compound  system  theory  remark  ¹⁷O NMR quadrupolar coupling parameter C_Q [MHz]
amorphous 1:4:1 indium-gallium-zinc oxide  O atom (bonded to 2 Ga and 2 Zn at 1.83 to 2.14 Å), undefected host, quenched structure no. 5  r2SCAN with semicore states  such values missed their lab check; a learned potential made the glass  -2.74